the Si_3≡Si• defect near the interface of SiO2 on Si-strained Si0.75Ge0.25(001) (0.8 Å into the Si0.75Ge0.25 from interface 2, total charge -1, reaction: Si-H → bare Si + H in a nearby bond) was studied in r2SCAN (remark: one path at one site in one model; the same calculation in HSE06 missed its lab check), where its energy of the transition state relative to the neutral passivated site alone and an electron at the conduction edge of Si0.75Ge0.25 equals 2.40 eV.